Computed values

[ωB97M-V//ωB97X-D3(BJ)] gaseous IrFCl⁺, cation of: chlorofluoroiridium: spin multiplicity of the ground state = 5
[HSE06 on r2SCAN geometries] amorphous In-Ga-Zn-O (In:Ga:Zn = 1:1:4), O atom (neighbours Zn at 1.99 Å (which has 4 O), Zn at 2.16 Å (5 O), In at 2.21 Å (5 O), In at 2.22 Å (6 O); 2.57 Å from the defect) with the most spin in its sphere at interstitial H (charge 0; as H on metal; nearest metals Zn at 1.7 Å, Zn at 1.7 Å, Zn at 3.3 Å, Ga at 3.4 Å and In at 3.5 Å) (remark: a learned potential made the glass; the structure isn't a minimum in HSE06; this form is never the stable one in HSE06): integrated s spin density within the atom's PAW sphere = 0.005 electrons, p-orbital spin population in the atom's PAW sphere = 0.219 electrons